Simulation summary

Task: estimate the isotropic Eliashberg theory in r2SCAN result for Sc3MgZr4Tc16 in P3m1, no. 156 (spin-orbit: if heavy).
Answer: superconducting temperature by isotropic Eliashberg theory in r2SCAN, with any correction for spin-orbit coupling 18.3 K

Task: estimate the isotropic Eliashberg theory in r2SCAN result for V3CoBe3B2 in P-62m, no. 189 (spin-orbit: if heavy).
Answer: superconducting temperature by isotropic Eliashberg theory in r2SCAN, with any correction for spin-orbit coupling 7.3 K

Q: What does Eliashberg theory (on r2SCAN's linear response, with PBEsol's spin-orbit correction) give for RuOs in Pmma, no. 51 (spin-orbit: if heavy)?
A: The superconducting temperature by isotropic Eliashberg theory in r2SCAN, with any correction for spin-orbit coupling is 0.4 K, the superconducting temperature by anisotropic Eliashberg theory in r2SCAN, with any correction for spin-orbit coupling is 0.5 K, the electron-phonon coupling λ is 0.40, the logarithmic mean energy of the phonons that couple is 22.0 meV, the Sommerfeld coefficient γ in r2SCAN, with any correction for spin-orbit coupling is 3.94 mJ/(mol K²) and the London penetration depth without defects in r2SCAN, with any correction for spin-orbit coupling is 32 nm.

Task: estimate the isotropic Eliashberg theory in r2SCAN result for CrRu3B8 in Pmm2, no. 25 (spin-orbit: if heavy).
Answer: superconducting temperature by isotropic Eliashberg theory in r2SCAN, with any correction for spin-orbit coupling 0.0 K